{"formula": "Ti2Ba3O6", "sg": "I4/mmm", "case": "tin dopant on a titanium site, 1 in 6", "xc": "vdW-DF2", "remark": "doubtful: it includes the strain energy of another functional's geometry", "substitutional energy [eV]": 3.48}
{"formula": "Sn6GaIn8", "sg": "R-3", "case": "magnesium dopant on an indium site (13-fold site), 1 in 16", "xc": "PBEsol", "DOS within ~0.4 eV of EF [states/eV per atom]": 0.480}
{"formula": "alpha-molybdenum diboride", "sg": "P6/mmm", "xc": "r²SCAN+SOC", "DOS within ~0.4 eV of EF [states/eV per atom]": 0.482}
{"formula": "Ti5VGa6", "sg": "Immm", "xc": "HSE06", "calculated electronic band gap [eV]": 0.00}